Calculated properties

AlPSe3 (R3, No. 146), free-standing 2D crystal, 4-layer-thick film | rVV10 (remark: doubtful: the gap is so narrow that the bands may be crossed or inverted) | calculated energy gap: 0.02 eV
(100)-oriented Sc5Fe surface (C2/m, No. 12), 15.3 Å thick layer | DFT (PBEsol) | calculated energy gap: 0.00 eV
LaAuS2 (C2/m, No. 12) | DFT (LDA) | calculated energy gap: 1.45 eV
(001)-oriented Ra2GeO4 surface (I4/mmm, No. 139), 13.3 Å thick layer | DFT (r2SCAN) | calculated energy gap: 2.22 eV
(100)-oriented ZrNbGa surface (I4/mmm, No. 139), 3.8 Å thick layer | r²SCAN+SOC | calculated energy gap: 0.00 eV
Mg2Ge2PSb3 (C2, No. 5) | GLLB-SC | calculated energy gap: 1.30 eV
In2Se2S3 (C2/m, No. 12) | r²SCAN+D4 | calculated energy gap: 1.06 eV
W5Ag2 (C2/m, No. 12) | hybrid DFT (HSE06) | calculated energy gap: 0.00 eV
AgCuAuI4 (C2, No. 5) | DFT (r2SCAN) | calculated energy gap: 0.00 eV
Ge2BiSb3Te8 (Pm, No. 6), free-standing 2D crystal, 1-layer-thick film | r²SCAN+rVV10 | calculated energy gap: 0.55 eV
Mg2Sc3Ag (P4/mmm, No. 123) | hybrid DFT (HSE06) | calculated energy gap: 0.00 eV
(110)-oriented Rh3NiGa2 surface (P4/mmm, No. 123), 6.3 Å thick layer | DFT (PBEsol) | calculated energy gap: 0.00 eV
CaRhSi (P4/nmm), (100) surface, 4.1 Å film | HISS | calculated energy gap: 0.00 eV
Y6GaAs2, (10-10) film, about 14 Å thick (on the ordered crystal's own axes), with La for the outermost Y | hybrid DFT (HSE06) | calculated energy gap: 0.00 eV
Ba8Au2P2TeSeS2 (Pm, No. 6) | SCAN+rVV10 | calculated energy gap: 0.52 eV
(110)-oriented Ti2TaGe surface (P4/mmm, No. 123), 9.4 Å thick layer | r²SCAN+SOC | calculated energy gap: 0.00 eV
CuAsSe2 (Pna21), (100) surface, 7.6 Å film | HISS | calculated energy gap: 1.25 eV
(010)-oriented CsThS2F surface (P21/m, No. 11), 8.4 Å thick layer | v2-sregTM | calculated energy gap: 2.54 eV
(100)-oriented TlSbO4 surface (Cmmm, No. 65), 3.4 Å thick layer | DFT (r2SCAN) | calculated energy gap: 0.00 eV
Ta5Fe (P4/mmm), (101) surface, 12.1 Å film | hybrid DFT (HSE06) | calculated energy gap: 0.00 eV
Ca4PS2Cl (I4/mmm, No. 139) | hybrid DFT (HSE06) | calculated energy gap: 2.35 eV
HgP2 (P63/mmc), (11-20) surface, 9.9 Å film | hybrid DFT (HSE06) | calculated energy gap: 0.00 eV
LiTlCl4 (C2/m, No. 12), free-standing 2D crystal, 2-layer-thick film | r²SCAN+D4 | calculated energy gap: 2.69 eV
KInF3 (R-3, No. 148) | DD-r²SCANH | calculated energy gap: 5.65 eV